Calculated properties

the study of doping limits (r2SCAN, against HSE06's band edges) run on Ga4BaO7 (P63/m, No. 176) finished: p-type doping limit above the valence-band top = 1.07 eV, n-type doping limit below the conduction-band bottom = 0.17 eV
DFT-r2SCAN run on Ti3VReNiO (I41md), (001) surface finished: surface energy = 2.68 J/m2
DFT-r2SCAN run on Ca3O5C(1 1 1) surface (I4/mcm, No. 140) finished: surface energy = 0.95 J/m2
r2SCAN0 run on TaSnGaO6 (P42nm, No. 102) finished: calculated band gap = 5.16 eV
DFT-r2SCAN run on Al6Co8Sr2LiSi2 (P4/mmm, No. 123) finished: shear modulus = 53 GPa, Young's modulus = 120 GPa
DFT-r2SCAN run on Sc11Zn2CaS10 (P4/nmm, No. 129) finished: shear modulus = 58 GPa, Young's modulus = 144 GPa
r2SCAN+rVV10 run on NbTi17Ba5CsSb24 (Fmm2, No. 42) finished: mean surface energy of the equilibrium shape = 0.46 J/m², share of the equilibrium shape on its main form of face = 72 %, flatness of the equilibrium shape = 4.59, elongation of the equilibrium shape = 1.09, sphericity of the equilibrium shape = 0.62, formation energy of a 5 nm particle = -0.606 eV per atom
r2SCAN+rVV10 run on AlZnBaKTe4 (I222, No. 23) finished: net magnetic moment = 0.00 μB/atom
r2SCAN+U run on perovskite VScO3 finished: energy of a vacancy of O in a face = 4.72 eV
DFT-r2SCAN run on Th2NiS4 (P21, No. 4), neutral missing S atom, S-rich growth conditions finished: formation energy = 3.64 eV
DFT-r2SCAN run on Mg3Li2Ge2Se8 (P21/m, No. 11) finished: volume = 22.7 Å³/atom
DFT-r2SCAN run on WZnMgO5 (C2/c, No. 15) finished: density = 5.30 g/cm³, energy above competing phases = 149 meV/atom, cohesive energy = 5.42 eV/atom
DFT-r2SCAN run on Ta3Si2 (I-42m, No. 121), He at an interstitial site (remark: in a cell of 15 atoms) finished: binding energy of one added He atom = -1.41 eV, volume that one added He atom takes up = 2.5 Å³
DFT-r2SCAN run on PbPd2Nd2 (P4/mbm, No. 127) finished: bulk modulus = 83 GPa
DFT-r2SCAN run on FeV2 (I4/mmm, No. 139) finished: volume = 12.8 Å³/atom
r2SCAN+rVV10 run on PbTe2 (Pnnm, No. 58) finished: mean surface energy of the equilibrium shape = 0.28 J/m², share of the equilibrium shape on its main form of face = 37 %, flatness of the equilibrium shape = 1.04, elongation of the equilibrium shape = 1.13, sphericity of the equilibrium shape = 0.91, formation energy of a 5 nm particle = -0.130 eV per atom
DFT-r2SCAN run on Ti2Zr3Si3(2 1 0) surface (Pnma, No. 62) finished: surface energy = 2.02 J/m2
DFT-r2SCAN run on Gd12Al17Si3O45N3 (P1) finished: formation energy = -3.35 eV/atom
DFT-r2SCAN run on AgCu4Ho (F-43m, No. 216) finished: formation energy = -0.25 eV/atom
Boltzmann equation in PET-MAD, on a structure that the potential relaxed and DFT didn't run on hafnium ditelluride (P-3c1, No. 165), temperature: 300 finished: mean width of the phonons, as a share of their frequency, at 300 K by the Boltzmann equation in a learned potential = 2.20 %, share of the lattice thermal conductivity that is tunnelling between modes at 300 K by the Boltzmann equation in a learned potential = 13.00 %, share of the heat-carrying phonons' scattering that is by four-phonon collisions at 300 K by the Boltzmann equation in a learned potential = 7.0 %, free path beyond which half of the heat is carried at 300 K by the Boltzmann equation in a learned potential = 78.3 nm
r2SCAN+rVV10 run on PdNd2BaO5 (P4/mbm, No. 127) finished: density = 7.60 g/cm³, energy above competing phases = -47 meV/atom
DFT-r2SCAN run on NiBa2Ge2 (P21/m, No. 11) finished: shear modulus = 14 GPa, Young's modulus = 37 GPa
DFT-HSE06 run on Pb2O3 (R-3) finished: net magnetic moment = 0.00 μB/atom
r2SCAN+rVV10 run on SrLiAs(10-12) surface (P63/mmc, No. 194) finished: surface energy = 0.89 J/m2
DFT-r2SCAN run on Hf2LiN3 (Immm, No. 71) finished: volume = 11.3 Å³/atom
DFT-r2SCAN run on MgGd3HO5(1 1 0) surface (Cmc21, No. 36) finished: surface energy = 0.95 J/m2
r2SCAN+rVV10 run on Nd5B4C4Se2S3 (Cmce, No. 64) finished: density = 5.88 g/cm³, states at Fermi level = 0.073 per eV per atom
DFT-r2SCAN run on ThLa22SrOTe47 (P1, No. 1) finished: net magnetic moment = 0.00 μB/atom
r2SCAN+rVV10 run on K24Hg4BiAsTe10 (R3m) finished: shear modulus = 8 GPa, Young's modulus = 21 GPa
DFT-r2SCAN run on K2F(10-14) surface (P63/mmc, No. 194) finished: surface energy = 0.10 J/m2
r2SCANh run on Sn7Ga15ScNiO40 (Pm, No. 6) finished: volume = 11.7 Å³/atom
r2SCAN+rVV10 run on Ag3SbTe4 (C2/m), (110) surface finished: work function = 4.96 eV